DFT results

r²SCAN+SOC gives gold substituting for cadmium in Ag2CdGeS4 in Pna21 (1-in-4 replacement) a substitutional energy of 2.20 eV. LDA gives sulfur substituting for arsenic in SrAuAs in P63/mmc (1-in-8 replacement) (remark: doubtful: it includes the strain energy of another functional's geometry) a substitutional energy of 0.05 eV. HSE gives Pb substituting for In in HInO2 in P213 (1 in 8) (remark: doubtful: it includes the strain energy of another functional's geometry) a substitutional energy of 2.72 eV. GGA-PBEsol gives germanium substituting for arsenic (site 2 of 2) in In3N2As in P3m1 (1-in-6 replacement) (remark: doubtful) a substitutional energy of 0.49 eV. PET-OMat-S (machine-learned potential) gives I substituting for S (site 1 of 6) in WVS3Se in P3m1 (1 in 18) (remark: doubtful: it includes the strain energy of another functional's geometry) a substitutional energy of 1.82 eV. SG4 predicts that germanium substituting for silicon in γ-Nb5Si3 (1-in-12 replacement) (remark: doubtful: it includes the strain energy of another functional's geometry) has a substitutional energy of 0.40 eV. HSE gives tungsten substituting for niobium in Ti3NbN in R-3m (1-in-7 replacement) a substitutional energy of 0.20 eV. GGA-PBEsol gives ruthenium substituting for cobalt in CoSn2 in I4/mcm (1-in-8 replacement) a substitutional energy of -0.23 eV. r²SCAN gives antimony substituting for phosphorus in Cu2PS4 in I-42m (1-in-8 replacement) a substitutional energy of 1.05 eV. HSE predicts that gallium substituting for platinum (next to 8 Al, 1 Cu, 4 Ni and 1 Pt) in Pt2Ni3CuAl6 in Cm (1-in-6 replacement) (remark: doubtful: it includes the strain energy of another functional's geometry) has a substitutional energy of 2.81 eV. GGA-PBEsol gives gallium substituting for cobalt in fluorite-type CoSi2 (1-in-8 replacement) a substitutional energy of 2.50 eV. r²SCAN predicts that calcium substituting for lanthanum (8-fold site) in SrMg4La5 in P4/mmm (1-in-20 replacement) has a substitutional energy of 0.08 eV. GGA-PBEsol predicts that cobalt substituting for ruthenium in SrRuIr2Ga4 in R-3m (1-in-4 replacement) has a substitutional energy of 0.01 eV. r²SCAN predicts that cobalt substituting for iron in cubic BaFeO3 in Pm-3m (1-in-7 replacement) (remark: doubtful: the cells may differ in a second way, such as a distortion that only some of them made, so their differences needn't come from the stated change) has a substitutional energy of 1.53 eV. GGA-PBEsol gives Al substituting for Ge (site 2 of 7) in Sn3Ge7Si6 in Cm (1 in 14) a substitutional energy of 0.37 eV. GGA-PBEsol predicts that lanthanum substituting for barium in BaNi3 in P63/mmc (1-in-8 replacement) has a substitutional energy of -0.73 eV.